Calculated properties

[r²SCAN] Ir3Sn7 (Im-3m): wavelength of the reflectance dip = 690 nm, R_min at the reflectivity dip = 48 %
[r²SCAN] Mg2Pd3O8 (C2/m, monoclinic): electron occupation of the 4d subshell per palladium atom = 7.8, occupied Pd 4d band centre relative to the VBM = -4.01 eV, electron occupation of the 2p subshell per oxygen atom = 5.0, occupied O 2p band centre relative to the VBM = -3.33 eV
[r2SCAN+rVV10] Na3Tl3PbCl8 (R-3m, rhombohedral): electron occupation of the 6s subshell per thallium atom = 1.9, occupied Tl 6s band centre relative to the VBM = -3.10 eV, electron occupation of the 6p subshell per thallium atom = 0.8, electron occupation of the 6s subshell per lead atom = 2.0, occupied Pb 6s band centre relative to the VBM = -5.78 eV, electron occupation of the 6p subshell per lead atom = 1.3
[r²SCAN] Y2Ni3Si5 (Ibam, orthorhombic): Y 4d projected DOS at the Fermi level (states/eV per Y atom) = 0.28, Ni 3d projected DOS at the Fermi level (states/eV per Ni atom) = 0.26, Si 3p projected DOS at the Fermi level (states/eV per Si atom) = 0.17
[r²SCAN] Li2TlIO6 (R3): calculated E_g (direct) = 1.70 eV, calculated E_gap with SO coupling = 1.49 eV
[r²SCAN] Y2Ag2Si3 (Cmcm): absorptive part of the interband relative permittivity at 3 eV = 15, absorptive part of the interband relative permittivity at 5 eV = 8.6
[r²SCAN] Zr2Bi (Cmcm, orthorhombic): net μ_spin (SOC) = 0.52 μB per formula unit
[HSE] C9H9Br2CuN2 (C2/m): calculated energy band gap = 1.2 eV
[r2SCAN+U] NaNi(SO4)F·2H2O (P21/m): max. atomic-sphere spin moment m_s = 1.73 μ_B, average spin splitting within 1 eV below the valence band maximum = 0.015 eV, avg. spin splitting (CBM to CBM + 1 eV) = 0.003 eV, stabilization energy of the best altermagnetic state over the best competing magnetic state = -0.1 meV per magnetic atom
[r2SCAN+rVV10] SrCaRu (C2/m, monoclinic): mean Sr Bader volume = 26.5 Å^3, mean Ca Bader volume = 35.6 Å^3, mean Ru Bader volume = 38.8 Å^3
[r2SCAN+U] MnInAlF6 (P312, trigonal): electron occupation of the 3d subshell per manganese atom = 5.1, occupied Mn 3d band centre relative to the VBM = -2.02 eV, electron occupation of the 5s subshell per indium atom = 1.9, occupied In 5s band centre relative to the VBM = -1.05 eV, electron occupation of the 5p subshell per indium atom = 0.3, occupied In 5p band centre relative to the VBM = -4.76 eV
[r²SCAN] Y5Cu2Te (I4/mcm, tetragonal): bulk modulus B_0 = 60 GPa
[r2SCAN+U shifted to the HSE06 gap] Mn3Cr3Nb2O16 (P1): refractive index in the long-wavelength limit = 2.41, ε_∞ = 5.81, index of refraction at 589 nm = 2.82, long-wavelength birefringence = 0.259, birefringence (λ = 589 nm) = 0.961, photon energy at which the direct absorption coefficient reaches 1 μm⁻¹ = 2.01 eV
[HSE] LiClO4 (Pnma): calculated E_g (direct) = 8.39 eV, calculated E_gap with SO coupling = 8.35 eV
[r2SCAN+rVV10] Na2TlInI6 (R3, rhombohedral): electric field gradient (EFG) V_zz at thallium nuclei = 1.17 ×10²¹ V/m², η_Q(Tl) = 0.00, electric field gradient (EFG) V_zz at indium nuclei = -0.193 ×10²¹ V/m², η_Q(In) = 0.00, abs(C_Q) for In = 3.61 MHz, highest zero-field quadrupole resonance frequency of the In nuclei = 0.601 MHz
[r²SCAN] TiNbB4 (Immm, orthorhombic): bare intraband plasma frequency ħω_p = 6.67 eV, smallest principal value of unscreened ħω_p = 6.47 eV, lowest plasmon excitation energy = 23.09 eV, plasmonic figure of merit −ε′/ε″ at 633 nm = 0.39, solar absorptance at zero transmittance = 37 %, luminous transmittance of a 10 nm thick film = 31 %
[r2SCAN+rVV10 shifted to the HSE06 gap] C4H3BrO4 (P-1): refractive index at 589 nm in a direction 41° from the b axis = 1.53, n(589 nm) at 26° from c = 1.85, refractive index at 589 nm in a direction 56° from the b axis = 2.02
[r²SCAN] hexagonal close-packed nickel: ⟨ε_2^inter⟩ (800–2500 nm) = 34
[r²SCAN] KSrF4 (I41/amd, tetragonal): calculated energy band gap = 0.0 eV
[r²SCAN] PrB3O6 (C2/c): m_h* (⊥ bc plane) = 1.2 m0, hole eff. mass (c direction) = 5.0 m0, b-axis hole effective mass = 6.4 m0
[r²SCAN] CaAuGa2Al (Imm2, orthorhombic): ⟨ε_2^inter⟩ (800–2500 nm) = 15
[r2SCAN+rVV10] C7H4S3 (C2/c): formation energy = 0.1 eV per atom
[r²SCAN] Nb2Ni3Ge (P63/mmc, hexagonal): CIE L* = 79, colour parameter a* = 2, b* = 0.00, CIELAB chroma = 2
[r²SCAN] ordered TiNiCuIn0.5Ga0.5 (P-4m2, tetragonal): wavelength of the reflectance dip = 440 nm, R_min at the reflectivity dip = 42 %
[r²SCAN] BaAu11Sn (C2/m, monoclinic): shortest Au–Sn bond length = 2.72 Å, closest Au–Au contact distance = 2.77 Å, shortest Ba–Au bond length = 3.49 Å
[HSE] Li2Ce2O2TeSe (P4mm, tetragonal): calculated energy band gap = 2.7 eV
[r2SCAN+U] Co3O2(BO3) (Pbam, orthorhombic): 300 K effective density of valence-band states N_V = 3.1e+19 cm⁻³, energy separation to the next valence band of the same spin = 0.15 eV, separation of the valence-band edges of the two spin channels = 0.23 eV
[r²SCAN] MgZrNiPt (F-43m): elastic constant C11 = 182 GPa, elastic constant C12 = 127 GPa, elastic constant C44 = 71.0 GPa
[r2SCAN+rVV10] C5H6N3NaO7 (P21/m, monoclinic): electron occupation of the 2p subshell per carbon atom = 2.4, occupied C 2p band centre relative to the VBM = -4.96 eV, electron occupation of the 2p subshell per oxygen atom = 4.6, occupied O 2p band centre relative to the VBM = -3.25 eV, electron occupation of the 2p subshell per nitrogen atom = 2.4, occupied N 2p band centre relative to the VBM = -5.67 eV
[r²SCAN] SmPtGe (Pnma, orthorhombic): bulk modulus B_0 = 123 GPa
[r²SCAN] Y4IrPd3 (P4/mmm): mean Bader effective charge Q_B of Y = 1.66 e, mean Bader effective charge Q_B of Ir = -1.93 e, mean Bader effective charge Q_B of Pd = -1.58 e
[r²SCAN] FePt2O6 (P-31m, trigonal): atomic volume = 11 Å³/atom